Relaxed structures from a DFT study of Au on Al's site at the Al core of the 90° Shockley partial in AlSb (F-43m)

They can include metastable forms and reference structures, such as a clean host or a free molecule. Learned potentials proposed many of the starting structures, and made any amorphous part.

The defect in the dipole's cell (Al287AuSb288, charge -2), relaxed in r2SCAN:
576
Lattice="21.3824 -21.4636 0.0156 23.9224 21.4636 -0.0279 0 0 17.4789" pbc="T T T"
Sb 17.07 -14.757 0.01
Sb 24.648 -14.762 0.008
Al 19.598 -13.858 0.015
Sb 11.959 -11.188 0.02
Sb 19.563 -11.174 0.014
Sb 27.095 -11.166 0.003
Al 22.091 -10.281 0.014
Sb 22.126 -7.6 0.018
Sb 29.614 -7.609 0.011
Al 9.365 -6.693 0.018
Al 17.083 -6.684 0.003
Al 24.653 -6.698 0.017
Al 32.128 -6.748 0.029
Sb 32.176 -4.084 0.025
Sb 9.279 -4.018 0.027
Sb 24.781 -4.019 0.02
Al 4.191 -3.122 0.011
Al 19.773 -3.122 0.011
Al 27.315 -3.111 0.02
Sb 20.121 -0.458 -0.005
Sb 3.873 -0.444 0.035
Al 22.67 0.451 0.011
Sb 8.341 3.124 0.013
Sb 23.013 3.118 0.011
Sb 38.581 3.068 0.001
Sb 15.633 3.282 0.008
Al 25.557 4.024 0.017
Al 33.303 3.951 0.045
Al 41.102 4.021 -0.012
Al 18.121 4.091 0.022
Sb 18.204 6.745 0.017
Sb 25.682 6.703 0.01
Sb 33.322 6.654 0.01
Al 13.216 7.638 -0.002
Al 20.703 7.625 0.01
Al 28.222 7.584 0.015
Al 35.873 7.563 -0.002
Sb 13.21 10.286 0.005
Sb 20.728 10.292 0.007
Sb 28.26 10.268 0.004
Al 15.729 11.11 0.012
Al 23.231 11.193 -0.001
Al 30.794 11.158 0.011
Sb 15.711 13.754 0.026
Sb 30.766 13.844 -0.002
Sb 23.194 13.869 -0.01
Al 18.184 14.697 -0.017
Al 25.705 14.764 -0.011
Sb 25.597 17.442 -0.023
Al 34.699 -3.288 0.139
Al 8.692 0.438 0.115
Al 15.055 0.7 0.335
Sb 35.181 -0.675 0.497
Al 12.72 0.686 1.461
Sb 13.33 -3.922 2.043
Sb 37.819 -0.644 2.017
Al 13.264 -6.619 2.13
Al 42.827 0.468 2.145
Sb 11.938 3.2 2.091
Al 7.071 4.088 2.145
Al 9.469 7.668 2.144
Sb 23.978 21.008 2.14
Sb 18.493 -18.329 2.19
Al 21.006 -17.426 2.193
Sb 20.88 -14.75 2.194
Sb 28.368 -14.714 2.179
Al 15.752 -13.899 2.196
Al 23.394 -13.855 2.192
Sb 15.75 -11.191 2.187
Sb 23.35 -11.179 2.195
Sb 30.82 -11.149 2.187
Al 10.694 -10.251 2.211
Al 18.289 -10.28 2.199
Al 25.861 -10.272 2.194
Al 33.336 -10.321 2.201
Sb 33.323 -7.678 2.212
Sb 18.328 -7.587 2.204
Sb 25.89 -7.598 2.199
Sb 10.708 -7.537 2.199
Al 35.845 -6.903 2.241
Al 20.875 -6.699 2.203
Al 28.401 -6.693 2.197
Sb 5.494 -4.005 2.208
Sb 21.006 -4.017 2.208
Sb 28.511 -4.021 2.206
Al 38.239 -3.278 2.176
Al 8.018 -3.051 2.24
Al 15.962 -3.068 2.171
Al 23.559 -3.112 2.206
Al 31.037 -3.147 2.224
Sb 31.33 -0.476 2.219
Sb 23.921 -0.446 2.194
Al 19.021 0.442 2.228
Al 26.513 0.449 2.177
Sb 4.614 3.117 2.187
Sb 19.292 3.116 2.201
Sb 26.835 3.12 2.188
Al 37.174 3.869 2.183
Al 21.801 4.025 2.203
Al 29.423 3.974 2.204
Al 14.385 4.166 2.166
Sb 37.136 6.597 2.175
Sb 21.924 6.702 2.194
Sb 29.505 6.671 2.19
Sb 14.453 6.808 2.198
Al 32.062 7.546 2.219
Al 16.966 7.619 2.201
Al 24.439 7.609 2.195
Sb 16.976 10.272 2.207
Sb 24.481 10.29 2.187
Sb 32.089 10.257 2.194
Al 19.47 11.174 2.19
Al 27.003 11.187 2.186
Sb 19.429 13.841 2.183
Sb 26.978 13.87 2.179
Al 21.922 14.75 2.175
Al 29.503 14.775 2.184
Sb 21.807 17.421 2.161
Al 24.296 18.332 2.158
Sb 35.817 -4.288 2.304
Sb 16.528 -0.445 2.25
Al 5.097 0.459 2.255
Sb 34.523 3.047 2.256
Sb 7.674 -0.381 2.42
Al 33.82 0.444 2.438
Sb 12.79 -0.412 3.958
Sb 14.508 -7.541 4.347
Al 12.166 -3.008 4.27
Sb 41.573 -0.449 4.3
Al 38.964 0.405 4.251
Sb 15.553 3.117 4.325
Al 41.092 4.007 4.343
Al 10.736 4.144 4.288
Sb 10.72 6.798 4.309
Sb 25.563 17.419 4.348
Al 20.551 18.345 4.341
Sb 22.26 -18.333 4.383
Al 24.757 -17.425 4.385
Sb 17.07 -14.771 4.375
Sb 24.638 -14.752 4.382
Al 19.598 -13.866 4.379
Al 27.135 -13.843 4.379
Sb 11.96 -11.207 4.386
Sb 19.567 -11.182 4.379
Sb 27.091 -11.173 4.382
Al 14.486 -10.251 4.368
Al 22.095 -10.284 4.381
Al 29.59 -10.267 4.374
Sb 22.132 -7.605 4.383
Sb 29.603 -7.609 4.385
Al 32.114 -6.754 4.393
Al 17.067 -6.664 4.39
Al 24.657 -6.696 4.385
Al 9.453 -6.555 4.385
Sb 32.146 -4.106 4.423
Sb 39.48 -4.08 4.389
Sb 17.163 -3.974 4.402
Sb 24.79 -4.02 4.386
Sb 9.485 -3.82 4.387
Al 4.144 -3.138 4.378
Al 19.752 -3.111 4.392
Al 27.32 -3.105 4.401
Sb 35.125 -0.675 4.394
Sb 3.769 -0.467 4.371
Sb 27.678 -0.445 4.4
Al 15.278 0.431 4.421
Al 1.251 0.46 4.356
Al 22.69 0.451 4.401
Sb 23.038 3.12 4.38
Sb 30.662 3.071 4.413
Sb 38.558 3.075 4.352
Sb 8.244 3.269 4.361
Al 18.054 4.01 4.376
Al 25.58 4.024 4.376
Sb 33.322 6.615 4.424
Sb 18.169 6.684 4.381
Sb 25.702 6.709 4.371
Al 35.869 7.539 4.369
Al 20.674 7.586 4.376
Al 28.241 7.604 4.368
Al 13.216 7.664 4.375
Sb 13.209 10.31 4.379
Sb 20.709 10.259 4.369
Sb 28.29 10.297 4.364
Al 15.731 11.127 4.399
Al 23.213 11.17 4.37
Al 30.829 11.21 4.37
Sb 15.711 13.77 4.424
Sb 23.175 13.846 4.361
Sb 30.839 13.919 4.359
Al 18.182 14.718 4.375
Al 25.683 14.744 4.359
Al 34.639 -3.251 4.455
Sb 20.132 -0.449 4.462
Al 30.265 0.391 4.522
Al 33.281 3.899 4.474
Al 8.819 0.675 4.669
Al 11.175 0.668 5.743
Sb 11.912 3.172 6.445
Sb 15.765 -11.176 6.549
Al 13.255 -6.614 6.547
Sb 13.311 -3.905 6.541
Al 7.982 -3.073 6.546
Sb 37.959 -0.482 6.525
Al 42.817 0.459 6.495
Al 14.403 4.049 6.516
Sb 14.435 6.717 6.538
Al 9.481 7.652 6.504
Al 27 11.169 6.548
Sb 19.437 13.809 6.545
Sb 26.967 13.85 6.54
Al 21.92 14.748 6.545
Al 29.49 14.749 6.536
Sb 21.808 17.424 6.529
Al 24.297 18.336 6.535
Sb 23.992 21.016 6.533
Sb 18.472 -18.335 6.564
Al 20.991 -17.434 6.572
Sb 20.871 -14.755 6.57
Sb 28.369 -14.709 6.578
Al 15.784 -13.871 6.56
Al 23.387 -13.859 6.572
Sb 23.344 -11.181 6.57
Sb 30.832 -11.154 6.55
Al 10.694 -10.257 6.566
Al 18.302 -10.279 6.563
Al 25.855 -10.272 6.568
Al 33.34 -10.291 6.573
Sb 18.339 -7.595 6.562
Sb 25.886 -7.598 6.572
Sb 33.335 -7.644 6.58
Sb 10.706 -7.543 6.563
Al 35.843 -6.808 6.616
Al 20.881 -6.706 6.567
Al 28.398 -6.688 6.571
Sb 5.47 -4.037 6.55
Sb 21.007 -4.029 6.568
Sb 28.516 -4.025 6.583
Al 38.234 -3.155 6.562
Al 23.553 -3.122 6.567
Al 15.918 -3.042 6.608
Al 31.011 -3.044 6.586
Sb 7.378 -0.451 6.622
Sb 23.885 -0.455 6.586
Sb 31.686 -0.485 6.593
Al 4.897 0.45 6.588
Al 18.821 0.448 6.635
Al 26.422 0.464 6.561
Sb 34.701 3.002 6.645
Sb 4.606 3.127 6.557
Sb 19.267 3.105 6.564
Sb 26.809 3.13 6.57
Al 21.79 4.009 6.56
Al 29.383 4.018 6.57
Al 37.243 3.952 6.564
Al 7.071 4.094 6.57
Sb 21.917 6.69 6.559
Sb 29.486 6.703 6.563
Sb 37.181 6.653 6.551
Al 16.942 7.584 6.564
Al 24.437 7.594 6.555
Al 32.043 7.571 6.581
Sb 16.966 10.244 6.579
Sb 24.477 10.274 6.551
Sb 32.083 10.274 6.559
Al 19.466 11.144 6.555
Sb 35.812 -4.165 6.653
Sb 16.217 -0.371 6.774
Al 35.336 0.359 6.793
Sb 11.123 -0.456 8.216
Al 11.796 -3.042 8.621
Al 30.192 0.397 8.577
Al 39.187 0.444 8.649
Al 10.748 4.125 8.632
Al 14.489 -10.28 8.736
Al 29.602 -10.266 8.737
Sb 14.53 -7.582 8.713
Sb 29.618 -7.604 8.75
Al 9.371 -6.688 8.748
Sb 39.484 -4.123 8.715
Sb 9.281 -4.009 8.742
Al 4.18 -3.126 8.748
Al 27.285 -3.107 8.743
Sb 41.693 -0.469 8.715
Sb 27.62 -0.446 8.741
Sb 8.317 3.112 8.711
Sb 30.642 3.071 8.738
Sb 38.589 3.081 8.747
Sb 15.634 3.268 8.736
Al 41.108 4.032 8.731
Al 18.126 4.081 8.749
Sb 18.2 6.736 8.75
Sb 25.68 6.703 8.748
Sb 10.712 6.777 8.682
Al 35.857 7.544 8.728
Al 13.219 7.624 8.716
Al 20.701 7.615 8.744
Al 28.219 7.589 8.75
Sb 13.211 10.274 8.723
Sb 20.726 10.283 8.743
Sb 28.26 10.273 8.741
Al 23.229 11.184 8.736
Al 30.796 11.16 8.746
Sb 30.77 13.848 8.729
Sb 23.191 13.859 8.729
Al 18.186 14.684 8.726
Al 25.7 14.756 8.727
Sb 25.59 17.432 8.717
Al 20.555 18.313 8.723
Sb 22.269 -18.338 8.759
Al 24.77 -17.436 8.766
Sb 17.072 -14.751 8.752
Sb 24.647 -14.759 8.757
Al 19.6 -13.854 8.756
Al 27.138 -13.829 8.762
Sb 11.953 -11.203 8.754
Sb 19.562 -11.173 8.755
Sb 27.097 -11.162 8.755
Al 22.089 -10.281 8.755
Sb 22.12 -7.603 8.758
Al 17.082 -6.693 8.751
Al 24.644 -6.701 8.755
Al 32.129 -6.735 8.764
Sb 32.17 -4.074 8.761
Sb 17.201 -4.012 8.756
Sb 24.761 -4.026 8.76
Al 19.768 -3.13 8.758
Sb 3.829 -0.453 8.84
Sb 20.093 -0.463 8.787
Al 8.66 0.422 8.761
Al 1.276 0.455 8.778
Al 22.638 0.452 8.757
Sb 23.007 3.116 8.756
Al 33.264 3.882 8.777
Al 25.552 4.023 8.751
Sb 33.315 6.605 8.753
Al 15.72 11.134 8.759
Sb 15.694 13.79 8.787
Al 34.692 -3.292 8.897
Al 15.07 0.682 9.031
Sb 35.172 -0.676 9.348
Al 12.67 0.721 10.007
Sb 37.822 -0.653 10.652
Sb 13.297 -3.898 10.777
Sb 11.949 3.21 10.795
Sb 18.501 -18.325 10.933
Al 21.013 -17.423 10.942
Sb 28.39 -14.753 10.928
Sb 20.88 -14.749 10.937
Al 15.746 -13.902 10.935
Al 23.393 -13.857 10.938
Sb 15.744 -11.195 10.932
Sb 23.346 -11.182 10.936
Sb 30.829 -11.168 10.914
Al 10.691 -10.259 10.941
Al 18.284 -10.286 10.941
Al 25.856 -10.278 10.94
Al 33.349 -10.343 10.926
Sb 33.335 -7.701 10.927
Sb 25.879 -7.606 10.938
Sb 10.705 -7.546 10.929
Al 20.866 -6.707 10.945
Al 28.39 -6.708 10.93
Al 13.254 -6.61 10.863
Sb 5.493 -4.009 10.938
Sb 28.479 -4.035 10.928
Al 38.251 -3.283 10.907
Al 30.995 -3.158 10.939
Al 15.93 -3.07 10.919
Al 23.533 -3.119 10.942
Sb 31.238 -0.48 10.859
Al 26.385 0.469 10.911
Al 42.839 0.474 10.907
Sb 4.652 3.113 10.933
Sb 19.263 3.107 10.947
Sb 26.808 3.128 10.937
Al 37.168 3.873 10.918
Al 7.132 4.039 10.905
Al 21.78 4.015 10.945
Al 29.396 3.992 10.929
Al 14.392 4.179 10.885
Sb 37.125 6.598 10.912
Sb 21.914 6.693 10.934
Sb 29.491 6.683 10.933
Sb 14.45 6.818 10.926
Al 32.055 7.539 10.946
Al 9.486 7.646 10.874
Al 16.966 7.616 10.933
Al 24.431 7.603 10.932
Sb 16.977 10.269 10.939
Sb 24.478 10.284 10.925
Sb 32.086 10.251 10.928
Al 19.474 11.164 10.929
Al 27 11.184 10.924
Sb 19.436 13.83 10.923
Sb 26.978 13.867 10.916
Al 21.927 14.741 10.917
Al 29.503 14.771 10.916
Sb 21.817 17.413 10.905
Al 24.305 18.326 10.904
Sb 23.978 21.001 10.922
Sb 18.321 -7.595 10.951
Al 35.834 -6.853 11.016
Sb 20.987 -4.026 10.958
Al 8.021 -3.078 10.961
Sb 23.834 -0.449 10.955
Al 18.923 0.439 11.005
Al 5.15 0.458 11.003
Sb 34.514 3.011 11.019
Sb 35.793 -4.209 11.109
Sb 7.772 -0.397 11.13
Sb 16.384 -0.429 11.067
Al 33.721 0.428 11.286
Sb 12.396 -0.391 12.505
Al 38.916 0.439 12.939
Al 12.059 -3.022 12.998
Sb 41.514 -0.459 13.01
Al 30.082 0.442 13.04
Sb 10.735 6.792 13.045
Sb 22.28 -18.335 13.124
Al 24.782 -17.435 13.126
Sb 17.067 -14.764 13.114
Sb 24.643 -14.764 13.121
Al 19.597 -13.865 13.119
Al 27.147 -13.876 13.119
Sb 11.955 -11.2 13.123
Sb 19.563 -11.184 13.119
Sb 27.083 -11.207 13.118
Al 22.09 -10.29 13.12
Al 29.582 -10.316 13.106
Al 14.48 -10.239 13.107
Sb 29.569 -7.666 13.114
Sb 22.124 -7.613 13.122
Sb 14.495 -7.526 13.087
Al 32.091 -6.882 13.113
Al 17.058 -6.66 13.133
Al 24.645 -6.705 13.12
Al 9.439 -6.603 13.122
Sb 32.073 -4.252 13.1
Sb 39.482 -4.089 13.121
Sb 17.139 -3.97 13.149
Sb 24.763 -4.031 13.12
Sb 9.44 -3.886 13.118
Al 4.166 -3.141 13.121
Al 19.731 -3.113 13.139
Al 27.286 -3.124 13.112
Sb 3.825 -0.468 13.121
Sb 27.56 -0.452 13.107
Al 1.29 0.462 13.108
Sb 15.492 3.146 13.081
Sb 23.015 3.119 13.128
Sb 30.648 3.085 13.139
Sb 38.564 3.102 13.082
Sb 8.376 3.187 13.102
Al 18.02 3.997 13.12
Al 25.557 4.031 13.118
Al 41.106 4.018 13.078
Al 10.841 4.139 13.067
Sb 18.157 6.673 13.118
Sb 25.689 6.713 13.115
Al 35.866 7.548 13.105
Al 20.665 7.577 13.117
Al 28.229 7.605 13.111
Al 13.224 7.667 13.117
Sb 13.212 10.309 13.116
Sb 20.71 10.253 13.111
Sb 28.281 10.295 13.106
Al 15.735 11.116 13.132
Al 23.215 11.166 13.111
Al 30.819 11.199 13.104
Sb 23.183 13.844 13.102
Sb 30.824 13.902 13.096
Al 18.187 14.707 13.112
Al 25.691 14.744 13.1
Sb 25.579 17.42 13.091
Al 20.551 18.336 13.076
Sb 20.076 -0.447 13.22
Al 14.981 0.493 13.175
Al 22.638 0.454 13.165
Al 33.28 3.916 13.209
Sb 33.314 6.627 13.16
Sb 15.719 13.759 13.158
Al 34.506 -3.313 13.283
Al 9.08 0.596 13.333
Sb 33.985 -0.69 13.763
Au 11.233 0.576 14.666
Sb 31.374 -0.664 15.087
Sb 37.926 -0.502 15.18
Al 42.772 0.455 15.219
Sb 11.932 3.178 15.246
Al 9.497 7.637 15.248
Sb 23.968 21.016 15.25
Sb 18.471 -18.337 15.296
Al 20.993 -17.439 15.303
Sb 20.866 -14.761 15.307
Sb 28.395 -14.752 15.305
Al 15.794 -13.852 15.3
Al 23.383 -13.87 15.306
Sb 15.768 -11.161 15.286
Sb 23.335 -11.193 15.307
Sb 30.833 -11.17 15.29
Al 10.694 -10.256 15.31
Al 18.305 -10.273 15.302
Al 25.846 -10.293 15.299
Al 33.343 -10.315 15.319
Sb 33.329 -7.67 15.325
Sb 18.341 -7.591 15.299
Sb 25.861 -7.623 15.306
Sb 10.702 -7.545 15.31
Al 35.842 -6.85 15.347
Al 20.883 -6.705 15.306
Al 28.374 -6.748 15.303
Al 13.24 -6.584 15.282
Sb 28.437 -4.084 15.305
Sb 5.489 -4.027 15.298
Sb 21.01 -4.03 15.305
Sb 13.26 -3.867 15.277
Al 30.957 -3.294 15.283
Al 38.214 -3.182 15.284
Al 8.016 -3.091 15.298
Al 23.556 -3.122 15.311
Al 15.874 -3.023 15.343
Sb 23.899 -0.456 15.322
Sb 7.582 -0.429 15.331
Al 5.036 0.461 15.288
Al 26.43 0.475 15.314
Sb 4.651 3.126 15.289
Sb 19.24 3.106 15.308
Sb 26.803 3.138 15.307
Al 7.14 4.04 15.304
Al 21.77 4.008 15.305
Al 29.374 4.018 15.302
Al 37.275 3.997 15.305
Al 14.38 4.102 15.293
Sb 21.909 6.689 15.303
Sb 29.485 6.703 15.302
Sb 37.191 6.688 15.288
Sb 14.445 6.76 15.294
Al 16.955 7.593 15.305
Al 24.43 7.596 15.3
Al 32.037 7.587 15.317
Sb 16.981 10.245 15.31
Sb 24.477 10.277 15.295
Sb 32.079 10.284 15.297
Al 19.475 11.154 15.295
Al 27 11.173 15.293
Sb 19.444 13.819 15.287
Sb 26.974 13.856 15.284
Al 21.927 14.754 15.282
Al 29.5 14.754 15.281
Sb 21.813 17.432 15.266
Al 24.305 18.34 15.271
Sb 35.804 -4.205 15.393
Al 18.734 0.455 15.369
Sb 34.732 3.081 15.386
Sb 16.086 -0.339 15.484
Al 35.463 0.482 15.61
Sb 11.137 -0.472 17.189
Sb 14.529 -7.566 17.442
Al 11.788 -3.044 17.42
Sb 41.636 -0.465 17.438
Sb 27.752 -0.449 17.429
Al 30.359 0.443 17.421
Al 39.091 0.402 17.394
Al 10.775 4.15 17.397
Sb 10.71 6.797 17.449
Sb 22.27 -18.34 17.484
Al 24.771 -17.44 17.486
Al 27.14 -13.833 17.473
Al 14.494 -10.264 17.473
Al 29.601 -10.272 17.474
Sb 39.475 -4.104 17.451
Sb 17.201 -4.003 17.47
Al 1.296 0.454 17.473
Sb 30.693 3.108 17.456
Al 20.549 18.323 17.453
